DFT results

formula; space group; system; method; remark; result; experiment
Mg₂Y Laves phase; -; neutral magnesium vacancy defect (site 1 of 2), 36-atom cell; r²SCAN+rVV10; -; electronic DOS in a window of about ±0.4 eV centered on the Fermi energy 0.974 states/eV per atom; -
wurtzite AlN; P63mc; (10-10) surface, 8.1 Å film; PBE+D3; -; IP 5.63 eV; AlN (P63mc): ionisation energy 9.5 eV (air-exposed epitaxial film, unchanged after sputter and anneal, synchrotron ARUPS)
ferruccite (NaBF4); Cmcm; (001) surface, 6.9 Å film; r²SCAN; -; E_vac − E_CBM 0.92 eV; -
Ba2 Ca1 Nb4 O12 Pb1; Fmmm; neutral niobium vacancy defect, 40-atom cell, from the pure elements; PET-OMAD-S (machine-learned potential); -; E_f 1.65 eV; -
L12 Fe₃Ga; Pm3̄m; (111) facet, 6.2 Å film; r²SCAN+rVV10; -; calculated band-gap energy 0.00 eV; -
O4 Ti1 V1; Pc; neutral interstitial oxygen, 36-atom cell, from the pure elements; GGA-PBE; -; E_f 2.13 eV; -
magnesium germanium nitride; P3m1; (112̄0) facet, 6.5 Å film; PBE+D3(BJ); -; E_vac − E_CBM 3.93 eV; -
La3 O6 Y1; P3m1; nitrogen replacing oxygen (site 4 of 6), 1 in 18; HSE06@PBE; -; "calculated largest gap near EF 2.929 eV; calculated ε(lowest unoccupied) − ε(highest occupied) 1.931 eV; total magnetic moment per cell 1 Bohr magnetons; largest on-site spin moment 0.234 Bohr magnetons"; -
Al1 As1 Ga2 P2; P3m1; neutral phosphorus-on-arsenic antisite defect, 24-atom cell, from the pure elements; GGA-PBE; -; E_f -0.29 eV; -
Al1 Ga1 In1 P3; Cm; neutral gallium vacancy defect, 36-atom cell; LDA; doubtful: the moment doesn't fit the electron count, so bands are partly filled on this k-mesh; "total magnetic moment per cell 1.206 Bohr magnetons; largest on-site spin moment 0.141 Bohr magnetons"; -
BaSr2Ca15; C2/m; -; r²SCAN; -; "electronic DOS in a window of about ±0.4 eV centered on the Fermi energy 1.113 states/eV per atom; SrCa₅–BaCa₅ mixing energy (C2/m endmembers as reference) 0.204 meV/atom"; -
C2 Nb1 Ta1; P6̄m2; -; GGA-PBE; -; "electronic DOS in a window of about ±0.2 eV centered on the Fermi energy 0.439 states/eV per atom; mean magnitude of the group velocity on the Fermi surface 6.028 10⁵ m/s"; -